Calculated properties

With r²SCAN, we obtain for 30° Shockley partials in AlAs (F-43m, cubic) (Burgers vector 1/6⟨112⟩, line along ⟨110⟩, glide plane (111), core structure: glide set, with its core atoms paired along the line, dipole array with cores 19 Å apart) (remark: not checked against measurements) a shortest Al–As bond at the As dislocation core of 2.41 Å, a maximum Al–As bond length at the As core of 2.55 Å and a homonuclear As-As bond length, As core of 2.53 Å.